First-principles data

compound; symmetry; case; theory; calculated energy gap between occupied and unoccupied states [eV]
MoSe2; -; P substituting for Se in a sheet, 7.14% P; PBE0@PBE; 1.074
ZrGeTe4; Cmc21; substitutional Sb on the Te site (Sb_Te) (site 1 of 4), sublattice concentration 1/24; PBE+D3(BJ); 0.000